| compound | space group | case | theory | remark | integrated spin magnetization in the atom's Voronoi volume [electrons] |
|---|---|---|---|---|---|
| 4H-SiC | P63mc | As on Si's site next to a vacancy of Si, 4H polytype, charge -1, spin 1, on the quasi-cubic site of Si and the quasi-cubic site of Si, about C1 symmetry, nucleus: C with 3 Si at 1.83 to 1.84 Å, with the most spin | r2SCAN on HSE06 geometries | - | 0.665 |
| Si | - | Zr interstitial, charge 0, spin 1, about C3v symmetry, nucleus: Si with 4 Si at 2.31 to 2.47 Å and 1 Zr at 2.53 Å, 2.53 Å from the atom with the most spin, mean of 3 alike | r2SCAN on HSE06 geometries | the ground state is unsure; not fully relaxed | 0.046 |